Calculated properties

Within r2SCAN with HSE06 band edges, a Si vacancy defect in triclinic Ge7Si25 (P1, no. 1) (site 1a at 0.87 0.88 0.13) (remark: further charges may be stable) is found to have an emission linewidth at room temperature for hole capture by the -2 charge state of 0.24 eV.
A Sr substitutional on Ag in tetragonal AgCu2NbSe4 (P-42m, no. 111) was studied in r2SCAN+rVV10 with HSE06 band edges, where its emission linewidth at room temperature for hole capture by the 0 charge state equals 0.19 eV.
Within DFT-HSE06, interstitial Ti in rutile TiO2 (P42/mnm) (remark: further charges may be stable) is found to have an emission linewidth at room temperature for hole capture by the +3 charge state of 0.60 eV.
Within r2SCAN with HSE06 band edges, a Ba vacancy defect in hexagonal BaAl(BO3)F2 (P-62c, no. 190) is found to have a photoluminescence linewidth at room temperature for recombination of a conduction-band electron with the defect in charge state -1 of 0.94 eV.
Within DFT-HSE06, a Nb substitutional on Sn in 2H-SnS2 (P-3m1, no. 164) is found to have an emission linewidth at room temperature for hole capture by the 0 charge state of 0.34 eV.
A Co substitutional on Si in sinoite (Si2ON2) was studied in r2SCAN with HSE06 band edges, where its emission linewidth at room temperature for hole capture by the -2 charge state equals 0.64 eV.
Within r2SCAN with HSE06 band edges, H in an interstitial position in monoclinic Ag2Ti4O9 (C2/m, no. 12) is found to have an emission linewidth at room temperature for hole capture by the 0 charge state of 0.58 eV.
A N substitutional on S in tetragonal Mg2Zn3SeS4 (I-4m2, no. 119) (site 4f at 0 0.5 0.64) was studied in r2SCAN with HSE06 band edges, where its photoluminescence linewidth at room temperature for recombination of a conduction-band electron with the defect in charge state 0 equals 0.41 eV.